First-principles data

crystal; symmetry; theory; result
CuKSbBr6; C2; r2SCAN+U+rVV10; "convex hull distance ΔE_hull 61 meV/atom; crystal density 3.97 g/cm³; SOC-corrected formation energy -0.838 eV per atom"
MgCa3O4; Cmmm; r2SCAN shifted to the HSE06 gap; "E_onset (direct absorption, α = 1/μm) 5.95 eV; computed absorption edge offset above Eg 0.34 eV; E_onset (direct absorption, α = 10/μm) 6.31 eV; direct absorption coefficient at 589 nm 0.00 per μm; photovoltaic efficiency limit of a 0.5 μm film from direct optical transitions 0.0 %"
V2RbAsO8; P-3; r²SCAN; "average net Bader charge per Rb atom 0.91 e; average net Bader charge per V atom 2.28 e; average net Bader charge per As atom 3.00 e; average net Bader charge per O atom -1.06 e"
Li2MnAsO7C; P2_1/m; r2SCAN+U shifted to the HSE06 gap; "refractive index for 589 nm light polarised at an angle of 14° to the a-axis 1.68; index of refraction along b at a wavelength of 589 nm 1.79; index of refraction at 589 nm for light polarized 16° from the c-axis 1.87"